Compound  Symmetry  System  Functional  Surface energy per unit area [J m⁻²]
CrTe<sub>16</sub>Se<sub>7</sub>O<sub>56</sub>  Cm  (010) facet, non-spin-polarized  r²SCAN+rVV10  0.73
FeTaTe<sub>3</sub>  P2<sub>1</sub>/m  (100) facet  r²SCAN+rVV10  0.18